Simulation summary

[transition-state theory on HSE06-D3(BJ)//r2SCAN+rVV10] non-crystalline SiO2 with 4.1 surface OH groups per square nanometer, reaction Mo(CO)6 → Mo(CO)5* + CO at a full inhibitor layer of trimethoxy(propyl)silane (bound by Si(nPr)(OMe)3 + H* → SiC5H13O2* + CH4O; 2.8 per nm²), A = 1.45 nm², P = 10 Pa (remark: not checked against measurements; from a constrained structure, not a true saddle; one patch of a glass that a learned potential made; the slab has a lower form; with estimated vibrations): log10 of the rate constant of the reaction from the adsorbed state in s⁻¹ (250 °C) = -27.1
[transition-state theory on rev-vdW-DF2//r2SCAN+rVV10] clean (110) facet of W, reaction HfCp(NMe2)3 → Hf(C5H5)(NMe2)2* + NMe2* (HfCp(NMe2)3 = (cyclopentadienyl)tris(dimethylamido)hafnium) at a full inhibitor layer of ethanethiol (bound by EtSH → C2H5S* + ½ H2; 6.1 per nm²), less one molecule per cell,, A = 1.48 nm², P = 10 Pa (remark: not checked against measurements; from a constrained structure, not a true saddle; the inhibitors move aside, over an unknown barrier; with estimated vibrations): log10 of the rate constant of the reaction from the adsorbed state in s⁻¹ (250 °C) = -23.5
[transition-state theory on HSE06-D3(BJ)//r2SCAN+rVV10] a-Si3N4 with 4.3 NH2/nm² and 4.3 NH/nm², reaction benzotriazole → C6H4N3* + H* (by N-H scission, opening one of the surface's Si-N bonds), A = 1.16 nm², P = 10 Pa (remark: r2SCAN+rVV10 missed its lab check on sticking probabilities; its edge-sharing tetrahedra may be unusually reactive; one patch of a glass that a learned potential made; the slab has a lower form; with estimated vibrations): log10 of the rate constant of the reaction from the adsorbed state in s⁻¹ (250 °C) = 8.4
[transition-state theory on optB88-vdW//r2SCAN+rVV10] hydroxylated m-ZrO2(-111) surface (4.5 bridging OH/nm²), reaction [C4H8O]H* + MoO2Cl2 → [C4H8O]MoOCl2(OH)* at a full inhibitor layer of butanal (bound by butanal + H* → C4H9O*; 3.0 per nm²), less one molecule per cell,, A = 1.33 nm², P = 10 Pa (remark: not checked against measurements; with estimated vibrations): log10 of the rate constant of the reaction from the adsorbed state in s⁻¹ (400 °C) = -2.9
[transition-state theory on optB88-vdW//r2SCAN+rVV10] clean (100)-oriented TiN surface, reaction RuCp2 → C10H9Ru* + H* (by C-H scission, with the H going to the surface's N; RuCp2 = bis(cyclopentadienyl)ruthenium) at a full inhibitor layer of trimethoxy(propyl)silane (bound by Si(nPr)(OMe)3 → SiC5H13O2* + CH3O*; 1.7 per nm²), A = 1.78 nm², P = 10 Pa (remark: not checked against measurements; with estimated vibrations): log10 of the rate constant of the reaction from the adsorbed state in s⁻¹ (250 °C) = -6.3
[transition-state theory on HSE06-D3(BJ)//r2SCAN+rVV10] non-crystalline HfO2 with 6.7 surface OH groups per square nanometer, reaction BuPO3H2 → O2P(OH)Bu* + H* (by O-H scission; BuPO3H2 = butylphosphonic acid), A = 1.19 nm², P = 10 Pa (remark: r2SCAN+rVV10 missed its lab check on sticking probabilities; a lower path may exist; one patch of a glass that a learned potential made; with estimated vibrations): log10 of the rate constant of the reaction from the adsorbed state in s⁻¹ (250 °C) = 12.9
[transition-state theory on HSE06-D3(BJ)//r2SCAN+rVV10] 2×1-reconstructed Ge(100) with both atoms of each dimer terminated by one H apiece, reaction Ge2H6 → GeH2(GeH3)* + H*, A = 1.28 nm², P = 10 Pa (remark: r2SCAN+rVV10 missed its lab check on sticking probabilities; with estimated vibrations): log10 of the rate constant of the reaction from the adsorbed state in s⁻¹ (250 °C) = -6.0
[transition-state theory on rev-vdW-DF2//r2SCAN+rVV10] clean (111) facet of Cu, reaction Hf(MeCp)2Me(OMe) → Hf(MeCp)2(OMe)* + Me* (Hf(MeCp)2Me(OMe) = methoxo(methyl)bis(methylcyclopentadienyl)hafnium) at a full inhibitor layer of aniline (bound by aniline → C6H6N* + ½ H2; 5.4 per nm²), less one molecule per cell,, A = 1.48 nm², P = 10 Pa (remark: not checked against measurements; a lower path may exist; a surface atom is drawn up, over an unknown barrier; from a constrained structure, not a true saddle; with estimated vibrations): log10 of the rate constant of the reaction from the adsorbed state in s⁻¹ (250 °C) = -11.2